* ordered Ba0.5Sr0.5Ga (space group #38): DFT-r2SCAN average volume per atom 33.7 Å³ per atom
* Sr2MnNbO6 (space group I4/m): r2SCAN+U average volume per atom 12.5 Å³ per atom